{"formula": "CuBe2AlO4", "sg": "P-3m1", "xc": "PBEsol, Reuss's bound at 300 K", "bulk modulus in the Reuss approximation at room temperature calculated with the PBEsol functional [GPa]": 188.3}
{"formula": "CuLaO2", "sg": "P6_3/mmc, No. 194", "xc": "PBEsol, Reuss's bound at 300 K", "bulk modulus in the Reuss approximation at room temperature calculated with the PBEsol functional [GPa]": 106.8, "experimental value": "CuLaO2 (delafossite, rhombohedral, R-3m): bulk modulus 154 GPa (powder, high-pressure XRD)"}
{"formula": "MgO6Rh2Ti", "sg": "R3, No. 146", "xc": "PBEsol, Reuss's bound at 300 K", "bulk modulus in the Reuss approximation at room temperature calculated with the PBEsol functional [GPa]": 206.0}
{"formula": "Nd2Zn6Ge3", "sg": "P-62m", "xc": "PBEsol, Reuss's bound at 300 K", "bulk modulus in the Reuss approximation at room temperature calculated with the PBEsol functional [GPa]": 82.2}
{"formula": "F6FeKLiRb", "sg": "F-43m, No. 216", "xc": "PBEsol, Reuss's bound at 300 K", "bulk modulus in the Reuss approximation at room temperature calculated with the PBEsol functional [GPa]": 38.6}